When W$_2$CoRuCu$_3$Ni (C2/m) is calculated with r²SCAN+rVV10, the density of states within about 0.4 eV of the Fermi level is 0.800 states/eV per atom, the spin polarisation near the Fermi level is 9.93 % and the largest spin moment on one atom is 1.711 μB.
When TiRu$_3$P$_2$ (Pmc2$_1$) is calculated with r²SCAN+D3(BJ), the density of states within about 0.4 eV of the Fermi level is 0.388 states/eV per atom.
We ran r²SCAN on Va$_\text{Mo}^{0}$ in ordered W$_{0.875}$Mo$_{0.125}$ (Im$\bar{3}$m) (cell size N$_{atoms}$ = 32) and found that its density of states within about 0.4 eV of the Fermi level is 0.441 states/eV per atom.
We ran HSE12s on Sb substituting for Sn (site 2 of 3) in MgLa2Sn8 (Cmmm) (1 in 24) and found that its density of states within about 0.4 eV of the Fermi level is 0.459 states/eV per atom.